First-principles data

With r²SCAN, we obtain for ScZr3Ru4 (Im-3m, No. 229) (wavelength: 1550, thickness: 10) a b* component in CIE L*a*b* color space of 2, a CIELAB chroma C*ab of 3, a solar absorptance αs (flat surface) of 46 %, a visible light transmittance of a film 10 nm thick of 22 %, a width of the hyperbolic energy window of 0.00 eV and a variation of reflectance R with polarisation at 1550 nm of 0 points. Calculations on the (121) surface of AgMgBeAlTe4 (I-4) with r²SCAN yield a surface formation energy of 0.44 J/m². Calculations on BaCa2Cd4Zn2P6 (C2/m) with HSE yield a theoretical minimum vertical gap between the valence and conduction bands of 1.70 eV and a theoretical Eg^SOC of 1.68 eV. Calculations on BT2 (Cmcm, No. 63) with r²SCAN yield a ΔEf of -3.26 eV per atom.